Calculated properties

| compound | symmetry | functional | remark | formation energy [eV/atom] |
|---|---|---|---|---|
| Pb3Th | No. 221 | PBEsol | - | -0.28 |
| CrWS4 | No. 187 | LDA | doubtful: it includes the strain energy of another functional's geometry | -0.94 |
| Co2Ho2Si | No. 43 | PBE | - | -0.52 |
| ZnSn3O4 | No. 99 | PBE+D3(BJ) | - | -1.26 |